Calculated properties

Task: estimate the RPBE result for the (100) facet of tetragonal Zr10ReSb5 [I422] (remark: on (100), next to Zr).
Answer: RPBE activation energy for N2* dissociation 0.94 eV, DFT-RPBE energy of side-by-side N2 dissociation products -4.74 eV and RPBE transition-state energy for N2 dissociation -1.772 eV

Task: estimate the DFT (r2SCAN) result for the (111) facet of cubic Zr3SnN [Pm-3m].
Answer: electron work function 4.29 eV

Task: estimate the DFT (r2SCAN) result for the (101) facet of monoclinic InV3O9 [C2/c].
Answer: r2SCAN molecular adsorption energy of H2 -0.16 eV

Task: estimate the DFT (r2SCAN) result for orthorhombic BaTe2O6 [Cmcm].
Answer: mass per unit volume 6.12 g/cc, energy above the convex hull of competing phases -21 meV/atom and E_coh 4.30 eV atom⁻¹